First-principles data

TaZr<sub>2</sub>CN<sub>2</sub> in Imm2, no. 44 by GGA-PBEsol (remark: without LO-TO splitting) -> highest zone-center phonon frequency 640 cm-1